[r²SCAN+rVV10] BaGeSe3 (Cmc2_1, #36): net moment = 0.00 μB/atom
[r²SCAN+rVV10] Cu2GaSr (R-3m, #166): net moment = 0.00 μB/atom
[r2SCAN meta-GGA] AlBr4Cl4P (P-4m2, #115): net moment = 0.00 μB/atom
[r²SCAN+rVV10] CsMgCl3 (P63/mmc): net moment = 0.00 μB/atom